First-principles data

| formula | symmetry | functional | remark | relative total energy (Pm-3n phase taken as zero) [meV per atom] |
|---|---|---|---|---|
| cubic MgNb3 | Fm-3m | GGA-PBE | doubtful: it includes the strain energy of another functional's geometry | 16.79 |